{"formula": "AgCl", "sg": "P42/mnm", "case": "(100) surface, 3.5 Å film", "xc": "HSE06 hybrid DFT", "remark": "doubtful: it includes the strain energy of another functional's geometry", "specific surface energy [J/m²]": 0.06}
{"formula": "trigonal Co3RhRu2 (11-20)", "sg": "P3m1", "case": "t_film = 5.2 Å", "xc": "r2SCAN meta-GGA", "remark": "doubtful", "specific surface energy [J/m²]": 2.69}
{"formula": "cubic IrFeTiHf (1 1 0)", "sg": "F-43m", "case": "t_film = 4.4 Å", "xc": "MACE-MPA-0 (machine-learned potential)", "specific surface energy [J/m²]": 1.79}
{"formula": "tetragonal HgGeSb2 (1 1 0)", "sg": "I-42d", "case": "t_film = 4.5 Å", "xc": "r²SCAN+SOC", "remark": "doubtful: it includes the strain energy of another functional's geometry", "specific surface energy [J/m²]": 0.35}
{"formula": "rhombohedral NdNaSe2 (11-20)", "sg": "R-3m", "case": "t_film = 4.2 Å", "xc": "SevenNet-l3i5 (machine-learned potential)", "specific surface energy [J/m²]": 0.51}
{"formula": "Sc5ZrP6", "sg": "C2/m", "case": "(010) surface, 16.7 Å film", "xc": "GGA-PBEsol", "specific surface energy [J/m²]": 1.68}
{"formula": "rhombohedral ZrFe6Ge4 (0001)", "sg": "R-3m", "case": "t_film = 13.1 Å", "xc": "SOGGA", "remark": "not the ground state; doubtful: it includes the strain energy of another functional's geometry", "specific surface energy [J/m²]": 1.95}
{"formula": "Ti3V2C5", "sg": "C2/m", "case": "(010) surface, 6.3 Å film", "xc": "HSE06 hybrid DFT", "remark": "doubtful: it includes the strain energy of another functional's geometry", "specific surface energy [J/m²]": 1.56}
{"formula": "orthorhombic ordered Cs0.5K0.5C (0 1 0)", "sg": "Pnma", "case": "t_film = 14.6 Å", "xc": "PET-MAD-S 1.6+D3(BJ) (machine-learned potential)", "specific surface energy [J/m²]": 0.39}
{"formula": "orthorhombic ordered In0.5Ga0.5Sb (0 1 0)", "sg": "Pmc2_1", "case": "t_film = 7.7 Å", "xc": "MS0", "remark": "doubtful: it includes the strain energy of another functional's geometry", "specific surface energy [J/m²]": 0.43}
{"formula": "Rb2AgRhCl6", "sg": "P-3m1", "case": "(11-20) surface, 10.4 Å film", "xc": "PET-OMat-S+D3(BJ) (machine-learned potential)", "specific surface energy [J/m²]": 0.27}
{"formula": "WC-type HfS", "sg": "P-6m2", "case": "(11-20) surface, 11.7 Å film", "xc": "DFT-LDA", "remark": "doubtful: it includes the strain energy of another functional's geometry", "specific surface energy [J/m²]": 2.20}
{"formula": "Cu3Au-type Pd3Mn (1 1 1)", "case": "t_film = 6.7 Å", "xc": "GGA-PBEsol", "specific surface energy [J/m²]": 1.75}
{"formula": "CrRh2Co", "sg": "I4/mmm", "case": "(100) surface, 7.4 Å film", "xc": "r2SCAN meta-GGA", "specific surface energy [J/m²]": 2.29}
{"formula": "rhombohedral SnZn3Y4 (10-10)", "sg": "R-3m", "case": "t_film = 4.4 Å", "xc": "PET-OMAD-S (machine-learned potential)", "specific surface energy [J/m²]": 1.10}
{"formula": "monoclinic ZnCdSeTe (0 1 0)", "sg": "Cc", "case": "t_film = 4.3 Å", "xc": "r2SCAN meta-GGA", "specific surface energy [J/m²]": 0.27}
{"formula": "tetragonal Ir5CrV4 (1 1 0)", "sg": "P4/mmm", "case": "t_film = 7.6 Å", "xc": "HSE06 hybrid DFT", "remark": "doubtful: it includes the strain energy of another functional's geometry", "specific surface energy [J/m²]": 3.31}
{"formula": "tetragonal PtRh5 (1 1 0)", "sg": "P4/mmm", "case": "t_film = 7.6 Å", "xc": "MS0", "remark": "doubtful: it includes the strain energy of another functional's geometry", "specific surface energy [J/m²]": 2.78}
{"formula": "Mn2AgAl3", "sg": "P4/mmm", "case": "(101) surface, 10.7 Å film", "xc": "HSE06 hybrid DFT", "remark": "doubtful: it includes the strain energy of another functional's geometry", "specific surface energy [J/m²]": 1.12}
{"formula": "monoclinic La6CO5 (0 1 0)", "sg": "C2/m", "case": "t_film = 16.4 Å", "xc": "HSE06 hybrid DFT", "remark": "doubtful: it includes the strain energy of another functional's geometry", "specific surface energy [J/m²]": 1.02}
{"formula": "orthorhombic SnWS3Te (1 1 0)", "sg": "Imm2", "case": "t_film = 10.5 Å", "xc": "r2SCAN meta-GGA", "specific surface energy [J/m²]": 0.26}
{"formula": "trigonal GaMnInF6 (11-20)", "sg": "P312", "case": "t_film = 8.1 Å", "xc": "GGA-PBEsol", "specific surface energy [J/m²]": 0.35}
{"formula": "tetragonal RuSr2LiO6 (1 0 0)", "sg": "I4/m", "case": "t_film = 8.2 Å", "xc": "HSE06 hybrid DFT", "remark": "doubtful: it includes the strain energy of another functional's geometry", "specific surface energy [J/m²]": 0.42}
{"formula": "hexagonal Cu3Pt (0001)", "sg": "P6_3/mmc", "case": "t_film = 8.4 Å", "xc": "MEAM (force field)", "specific surface energy [J/m²]": 1.38}